Computed values

Q: What does HSE06@PBE give for the (001) facet of Al4GeO8 (C2/m, #12) (7.6 Å film)?
A: The calculated band gap is 3.70 eV.

Task: estimate the PBE result for an ultrathin sheet of Re3Te2Se2Br (P-1, #2) (2 layers).
Answer: calculated band gap 0.76 eV

Q: What does LDA give for an ultrathin sheet of SiP?
A: The calculated band gap is 1.63 eV.

Task: estimate the r2SCAN result for half-Heusler BiNiY (F-43m, #216).
Answer: calculated band gap 0.31 eV

Task: estimate the GLLB-SC result for Be2Zn4S3Se3 (Cm).
Answer: calculated band gap 3.65 eV

Q: What does HSE06@PBE give for Li2ReCl6 (lithium rhenium chloride) (R-3, #148)?
A: The calculated band gap is 2.70 eV.

Task: estimate the HSEsol result for MoO3-II.
Answer: calculated band gap 3.25 eV
In experiments on MoO3 (Pnma), the optical gap is 3.05 eV (direct edge, optical spectra).

Task: estimate the HSE06 result for NaBiZr2O6 (sodium bismuth zirconium oxide) (C2/m, #12).
Answer: calculated band gap 4.36 eV

Task: estimate the PBE result for TiW3Al2C2 (titanium tungsten aluminum carbide) (P3m1, #156).
Answer: calculated band gap 0.00 eV

Q: What does HSEsol give for ordered Si0.5Ge0.5 (P6_3mc, #186)?
A: The calculated band gap is 1.00 eV.
When Si0.5Ge0.5 (alloy, amorphous) is measured, the optical gap is 1.45 eV (film, hydrogenated a-Si,Ge:H, about 50 at.% Ge, glow discharge, Tauc plot).

Task: estimate the HSE06@PBE result for the (010) facet of ordered Ge0.5Si0.5O2 (Cmmm, #65) (12.3 Å film).
Answer: calculated band gap 4.37 eV

Q: What does LDA give for an ultrathin sheet of Sn2TiS3Se3 (R3, #146) (3 layers)?
A: The calculated band gap is 0.00 eV.

Q: What does HSE06 give for thorutite (Ti2ThO6)?
A: The calculated band gap is 4.61 eV.

Task: estimate the LDA result for the (010) facet of ordered Hf0.5Ti0.5O2 (Pc, #7) (9.8 Å film).
Answer: calculated band gap 3.65 eV
Experiment gives Hf0.5Ti0.5O2 (orthorhombic, Pbcn) an optical gap of 3.42 eV (nanostructure, nanocrystalline sputtered film, allowed indirect transition, optical transmission).

Q: What does HSE06+D3(BJ) give for the (010) facet of AlIn4P3Sb2 (R3m, #160) (8.6 Å film)?
A: The calculated band gap is 1.62 eV.

Q: What does PBE+D3 give for In4AlGa3O12 (R3)?
A: The calculated band gap is 1.73 eV.